Calculated properties

Within SG4, a (101) slab of Pd₅Zn₄Al (space group No. 123) (9.0 Å film) is found to have a work function of 4.16 eV.

Within DFT (PBEsol), a (101̄0) thin film of Zr₃CoNi₂Al₃ (about 12 Å thick (on the ordered crystal's own axes), with Pd for the outermost Ni) is found to have a work function of 3.78 eV.

Within vdW-DF, a (001) slab of Sc₄In₂O (space group No. 139) (7.5 Å film) is found to have a work function of 3.10 eV.

A (0001) slab of ScPd₂In₂ (space group No. 164) (5.5 Å film) was studied in WC, where its work function equals 4.32 eV.

Within r²SCAN+SOC, a (100) slab of TaV₅C₄ (space group No. 12) (18.4 Å film) is found to have a work function of 4.39 eV.

A (110) thin film of ScHf₃Pt₂ (about 8 Å thick (on the ordered crystal's own axes), with Y for the outermost Sc) was studied in mBEEF, where its work function equals 3.12 eV.

A (010) slab of titanium monosilicide (space group No. 63) (18.6 Å film) was studied in DFT-LDA, where its work function equals 3.76 eV.

Within DFT (PBEsol), a (100) slab of HfPt₂Cu (space group No. 139) (7.9 Å film) is found to have a work function of 4.69 eV.